| crystal | space group | functional | remark | formation energy per atom [eV/atom] | expt. |
|---|---|---|---|---|---|
| monoclinic IrZrTe4 | P2/m, no. 10 | DFT (LDA) | doubtful: it includes the strain energy of another functional's geometry | -0.47 | - |
| Ag2PbSe3 | Cmc21 | DFT (r2SCAN) | doubtful: it includes the strain energy of another functional's geometry | -0.17 | - |
| CuCdAlS3 | Cm | DFT-PBEsol | - | -0.74 | - |
| LiZrPdGa | P-43m | MACE-MPA-0 (machine-learned potential) | - | -0.49 | - |
| monoclinic ZrSi6C3Ge4 | Cm, no. 8 | DFT (r2SCAN) | doubtful: it includes the strain energy of another functional's geometry | 0.08 | - |
| LuHfIn | P4/nmm | MACE-MPA-0 (machine-learned potential) | - | -0.24 | - |
| tetragonal SnPb9Si2 | P-4m2, no. 115 | DFT (r2SCAN) | - | 0.27 | - |
| tetragonal Fe4CoPt3 | P4/mmm, no. 123 | hybrid DFT (HSE06) | - | -0.49 | - |
| rhombohedral Ir2CuAl4 | R-3m, no. 166 | mBEEF | doubtful: it includes the strain energy of another functional's geometry | -0.80 | - |
| tetragonal BaNi3Si | P4/nmm, no. 129 | r2SCAN+rVV10 | - | -0.11 | - |
| orthorhombic Li3La3Pd2PtSi3 | Imm2, no. 44 | DFT (r2SCAN) | - | -0.67 | - |
| trigonal Nb4W2Ta3 | P-3m1, no. 164 | BEEF-vdW | - | -0.01 | - |
| monoclinic Ta2Pd4Ag3 | C2/m, no. 12 | PET-OMat-S (machine-learned potential) | - | -0.16 | - |
| rhombohedral Ga3Al5Sb7As | R3m, no. 160 | DFT (r2SCAN) | - | -0.27 | - |
| tetragonal GdNiP2 | P4/nmm, no. 129 | DFT (r2SCAN) | doubtful: it includes the strain energy of another functional's geometry | -1.04 | - |
| trigonal Cd5CuO6 | P31m, no. 157 | DFT (r2SCAN) | - | -1.05 | - |
| orthorhombic Ga4SbAs3 | Cmc21, no. 36 | DFT-PBEsol | - | -0.23 | - |
| trigonal Sn4FeAl2O | P-3m1, no. 164 | DFT (LDA) | doubtful: it includes the strain energy of another functional's geometry | -0.06 | - |
| monoclinic Ta2Re4W | C2/m, no. 12 | MACE-MPA-0 (machine-learned potential) | - | -0.10 | - |
| tetragonal CaIn2Te4 | I422, no. 97 | MS-B86bl | - | -0.67 | - |
| trigonal FePbTeO6 | P-31c, no. 163 | DFT-PBEsol | - | -1.25 | - |
| cubic VNi | Pm-3m, no. 221 | hybrid DFT (HSE06) | doubtful: it includes the strain energy of another functional's geometry | -0.21 | - |
| CsMnBr3 | Pm-3m | SCAN | doubtful: it includes the strain energy of another functional's geometry | -1.66 | - |
| tetragonal Ni5Co2Sn | I4/mmm, no. 139 | SevenNet-0 (machine-learned potential) | - | -0.04 | - |
| tetragonal FeCu2Ga3 | P4/mmm, no. 123 | hybrid DFT (HSE06) | - | 0.12 | - |
| trigonal Hg3Cd3SSe5 | P3m1, no. 156 | WC | doubtful: it includes the strain energy of another functional's geometry | -0.38 | - |
| MnHfF6 | R-3 | DFT-PBEsol | - | -3.32 | - |
| trigonal Hf3TiBi2As2 | P3m1, no. 156 | hybrid DFT (HSE06) | - | -0.74 | - |
| monoclinic ZrTi2SnTe8 | P2, no. 3 | r2SCAN+rVV10 | doubtful: it includes the strain energy of another functional's geometry | -0.68 | - |
| trigonal Li2TiN2 | P-3m1, no. 164 | SevenNet-0 (machine-learned potential) | - | -1.10 | - |
| VN | I4/mmm | MACE-MPA-0 (machine-learned potential) | - | -1.04 | VN (face centred cubic, Fm-3m): formation enthalpy = -218 kJ/mol |
| trigonal RaMgPH | P3m1, no. 156 | SCAN+rVV10 | - | -0.88 | - |